Calculated properties

[r2SCAN+U] Mg3O4V [Cmmm], temperature: 300, grain: 20 (remark: without scattering by spins): lattice thermal conductivity in its best direction at 300 K by the Boltzmann equation in r2SCAN+U = 34.78 W/(m K), mean lattice thermal conductivity with one isotope of each element at 300 K by the Boltzmann equation in r2SCAN+U = 32.85 W/(m K), lattice thermal conductivity along a at 300 K by the Boltzmann equation in r2SCAN+U = 27.56 W/(m K), lattice thermal conductivity along b at 300 K by the Boltzmann equation in r2SCAN+U = 30.75 W/(m K), lattice thermal conductivity along c at 300 K by the Boltzmann equation in r2SCAN+U = 34.78 W/(m K)
[r2SCAN+U] Mg8Ni5O14 [P-1], temperature: 300 (remark: without scattering by spins): lattice thermal conductivity in its best direction at 300 K by the Boltzmann equation in r2SCAN+U = 11.28 W/(m K), mean lattice thermal conductivity with one isotope of each element at 300 K by the Boltzmann equation in r2SCAN+U = 10.85 W/(m K), lattice thermal conductivity along a at 300 K by the Boltzmann equation in r2SCAN+U = 10.93 W/(m K), lattice thermal conductivity along b at 300 K by the Boltzmann equation in r2SCAN+U = 10.15 W/(m K), lattice thermal conductivity along c at 300 K by the Boltzmann equation in r2SCAN+U = 11.05 W/(m K)
[r2SCAN+U] potassium tetratitanate [C2/m], temperature: 300: lattice thermal conductivity in its best direction at 300 K by the Boltzmann equation in r2SCAN+U = 4.02 W/(m K), mean lattice thermal conductivity with one isotope of each element at 300 K by the Boltzmann equation in r2SCAN+U = 2.46 W/(m K), share of the heat-carrying phonons' scattering that is by four-phonon collisions at 300 K by the Boltzmann equation in r2SCAN+U = 12.0 %, free path beyond which half of the heat is carried at 300 K by the Boltzmann equation in r2SCAN+U = 5.5 nm, lattice thermal conductivity along a at 300 K by the Boltzmann equation in r2SCAN+U = 1.24 W/(m K), lattice thermal conductivity along b at 300 K by the Boltzmann equation in r2SCAN+U = 4.02 W/(m K)
[r2SCAN+U] MgNi(BO3)2 [R-3], temperature: 300: lattice thermal conductivity in its best direction at 300 K by the Boltzmann equation in r2SCAN+U = 30.54 W/(m K), mean lattice thermal conductivity with one isotope of each element at 300 K by the Boltzmann equation in r2SCAN+U = 26.30 W/(m K), share of the heat-carrying phonons' scattering that is by four-phonon collisions at 300 K by the Boltzmann equation in r2SCAN+U = 3.2 %, free path beyond which half of the heat is carried at 300 K by the Boltzmann equation in r2SCAN+U = 46.9 nm, lattice thermal conductivity along a at 300 K by the Boltzmann equation in r2SCAN+U = 30.54 W/(m K), lattice thermal conductivity along b at 300 K by the Boltzmann equation in r2SCAN+U = 30.54 W/(m K)
[r2SCAN+U] 3R-copper gallium oxide, temperature: 300: lattice thermal conductivity in its best direction at 300 K by the Boltzmann equation in r2SCAN+U = 36.27 W/(m K), mean lattice thermal conductivity with one isotope of each element at 300 K by the Boltzmann equation in r2SCAN+U = 27.53 W/(m K), share of the heat-carrying phonons' scattering that is by four-phonon collisions at 300 K by the Boltzmann equation in r2SCAN+U = 16.1 %, free path beyond which half of the heat is carried at 300 K by the Boltzmann equation in r2SCAN+U = 84.5 nm, lattice thermal conductivity along a at 300 K by the Boltzmann equation in r2SCAN+U = 22.48 W/(m K), lattice thermal conductivity along b at 300 K by the Boltzmann equation in r2SCAN+U = 22.48 W/(m K)
[r2SCAN+U] AlCr4NaO8 [F-43m], temperature: 300 (remark: without scattering by spins): lattice thermal conductivity in its best direction at 300 K by the Boltzmann equation in r2SCAN+U = 24.75 W/(m K), mean lattice thermal conductivity with one isotope of each element at 300 K by the Boltzmann equation in r2SCAN+U = 24.87 W/(m K), lattice thermal conductivity along a at 300 K by the Boltzmann equation in r2SCAN+U = 24.75 W/(m K), lattice thermal conductivity along b at 300 K by the Boltzmann equation in r2SCAN+U = 24.75 W/(m K), lattice thermal conductivity along c at 300 K by the Boltzmann equation in r2SCAN+U = 24.75 W/(m K)
[r2SCAN+U] Nb2O9V4 [P-3c1], temperature: 300, grain: 50 (remark: without scattering by spins): lattice thermal conductivity in its best direction at 300 K by the Boltzmann equation in r2SCAN+U = 8.97 W/(m K), mean lattice thermal conductivity with one isotope of each element at 300 K by the Boltzmann equation in r2SCAN+U = 8.80 W/(m K), lattice thermal conductivity along a at 300 K by the Boltzmann equation in r2SCAN+U = 8.97 W/(m K), lattice thermal conductivity along b at 300 K by the Boltzmann equation in r2SCAN+U = 8.97 W/(m K), lattice thermal conductivity along c at 300 K by the Boltzmann equation in r2SCAN+U = 8.25 W/(m K)
[r2SCAN+U] O6Pt2Ti [P321], temperature: 300: lattice thermal conductivity in its best direction at 300 K by the Boltzmann equation in r2SCAN+U = 33.35 W/(m K), mean lattice thermal conductivity with one isotope of each element at 300 K by the Boltzmann equation in r2SCAN+U = 27.35 W/(m K), share of the heat-carrying phonons' scattering that is by four-phonon collisions at 300 K by the Boltzmann equation in r2SCAN+U = 2.6 %, free path beyond which half of the heat is carried at 300 K by the Boltzmann equation in r2SCAN+U = 172.9 nm, lattice thermal conductivity along a at 300 K by the Boltzmann equation in r2SCAN+U = 23.86 W/(m K), lattice thermal conductivity along b at 300 K by the Boltzmann equation in r2SCAN+U = 23.86 W/(m K)